Calculated properties

O vacancy with added Se near the amorphous Al2O3/amorphous InGaZnO4 interface (z = 0.6 Å into amorphous Al2O3, with z = 0 at interface 1) was studied in DFT-r2SCAN (remark: one site in one model; one charge is only metastable; includes a wider rearrangement of the stack; the same calculation in HSE06 missed its lab check), where its thermodynamic charge-state transition energy (+2/+1) measured from the valence band top of amorphous InGaZnO4 equals 1.60 eV.
an O vacancy with added N near the interface of amorphous SiO2 on amorphous InGaZnO4 (0.8 Å into the amorphous InGaZnO4 from interface 1) was studied in DFT-r2SCAN (remark: one site in one model; the glass itself may hold the carrier; includes a wider rearrangement of the stack; the same calculation in HSE06 missed its lab check), where its thermodynamic charge-state transition energy (+3/0) measured from the valence band top of amorphous InGaZnO4 equals 1.10 eV.